| Formula | Space group | Case | Theory | Remark | Result |
|---|---|---|---|---|---|
| Hf3Fe2Cu | P4/mmm | (110) surface, 10.9 Å film | MVS | - | work function φ 4.2 eV |
| Sc2CrH6 | #225 | (111) slab, 7.5 Å thick film | DFT-LDA | - | ionization energy 3.4 eV |
| TiInNi2O6 | #146 | - | PET-OMat-S (machine-learned potential) | - | compression modulus 157 GPa |
| Cd2HgTe3 | #44 | - | r2SCAN meta-GGA | - | mean atomic volume 35 A^3/atom |
| fergusonite-type CaMoO4 | - | Re_Mo, 1 out of 4 | DFT (PBEsol) | - | substitution energy 2.5 eV |
| ordered Ba0.5Ca0.5CuSi | #164 | Al_Si, 1 out of 8 | AM05 | doubtful: it includes the strain energy of another functional's geometry | substitution energy 0.8 eV |
| Na3BrI2 | #71 | (010) slab, 9.4 Å thick film | HSEsol | - | calculated band-gap energy 4.5 eV |
| Rb2AgBiCl6 | #87 | (100) slab, 14.6 Å thick film | DFT (PBEsol) | - | E_surf 0.2 J m-2 |
| YScPd2 | #71 | - | DFT (PBEsol) | - | lattice parameter a 4.768 Å; cell parameter along the b axis 4.774 Å; c-axis lattice parameter 6.727 Å; density ρ 7.520 g/cm^3; average distance from each atom to its closest neighbor 2.917 Å; average nearest-neighbor distance around Y (CN = 8) 2.919 Å |
| TiSi2 | #153 | Li_Si, 1 out of 18 | r2SCAN meta-GGA | - | density of electronic states g(E) within roughly 0.4 eV on either side of the Fermi level 0.458 states/eV per atom |
| Ni2AlP | #14 | (010) slab, 8.2 Å thick film | r2SCAN meta-GGA | - | work function φ 4.7 eV |
| ordered In0.375Ga0.5Al0.125Sb | #8 | - | DFT-LDA | - | calculated E_LUMO − E_HOMO 0.000 eV |
| Co4Ni3Ag | #10 | v_Co^0 (next to 4 Ag, 6 Co and 2 Ni), supercell size: 32 atoms | r2SCAN meta-GGA | - | average nearest-neighbor outward relaxation at the defect site -0.006 Å; maximum host-atom displacement 0.164 Å |
| YCo2BGe | #107 | (100) slab, 7.4 Å thick film | optB88-vdW | doubtful: it includes the strain energy of another functional's geometry | E_surf 2.2 J m-2 |
| ordered Ba1.5Sr1.5TaN3 | #6 | - | PET-MAD-S 1.6+D3(BJ) (machine-learned potential) | - | Debye characteristic temperature from elastic data 228.2 K |
| Pt2Au | I4/mmm | - | optB88-vdW | doubtful: it includes the strain energy of another functional's geometry | formation energy 0.1 eV atom⁻¹ |
| Zr4ZnIn | #12 | (110) slab, 14.5 Å thick film | HISS | - | calculated band-gap energy 0.0 eV |
| Ba2Al | #12 | (010) slab, 9.1 Å thick film | r2SCAN meta-GGA | - | E_surf 0.3 J m-2 |
| KNa2Sb | Fm-3m | (110) surface, 10.9 Å film | vdW-DF-cx | - | ionization energy 2.7 eV |
| CuNiAl12 | #148 | - | DFT-LDA | - | density of electronic states g(E) within roughly 0.4 eV on either side of the Fermi level 0.395 states/eV per atom |
| SrCeN2 | #166 | H_i^0, supercell size: 28 atoms | HSE06 hybrid DFT | - | calculated maximum bandgap in the neighbourhood of the Fermi energy 2.008 eV; calculated E_LUMO − E_HOMO 0.000 eV |
| Mg5Zn | #187 | (11-20) slab, 9.4 Å thick film | HSE06 hybrid DFT | doubtful: it includes the strain energy of another functional's geometry | E_surf 0.7 J m-2 |
| Ti2TaGe2 | #127 | - | r2SCAN meta-GGA | - | lattice parameter a 6.799 Å; c-axis lattice parameter 3.464 Å |
| CoNiCu2 | #160 | v_Ni^0, 36-atom cell, μi = μi(pure element) | DFT (PBEsol) | - | E_form 1.8 eV |
| chalcopyrite CdGeAs2 | - | Sc_Cd, 1 out of 10 | r2SCAN meta-GGA | - | lattice parameter a 5.999 Å; c-axis lattice parameter 11.31 Å; ⟨d⟩ from the doped site to its 4 NNs 2.648 Å; per-atom volume change ΔV/V0 0.780 % |
| CsHgFCl2 | #11 | (010) slab, 11.2 Å thick film | SevenNet-l3i5 (machine-learned potential) | - | E_surf 0.1 J m-2 |
| CsRbNbVN4 | F-43m | - | BEEF-vdW | - | mean atomic volume 20 A^3/atom |
| KHoS2 | #166 | (11-20) slab, 4.0 Å thick film | HSE06 hybrid DFT | not the ground state | EA 1.9 eV |
| HfSeTe | #8 | Sb_Te (site 4 of 5), 1 out of 10 | PET-MAD-S 1.6 (machine-learned potential) | doubtful: it includes the strain energy of another functional's geometry | substitution energy 1.7 eV |
| Cs2AgVS4 | #70 | - | HSE12s | - | calculated maximum bandgap in the neighbourhood of the Fermi energy 2.564 eV; calculated E_LUMO − E_HOMO 2.564 eV |
| ScNbN2 | #194 | (11-20) slab, 4.6 Å thick film | r2SCAN+SOC | doubtful: it includes the strain energy of another functional's geometry | E_surf 3.0 J m-2 |
| Y6AlSb2 | #189 | Al_Sb^0, 27-atom cell, μi = μi(pure element) | MACE-MPA-0 (machine-learned potential) | - | E_form 1.8 eV |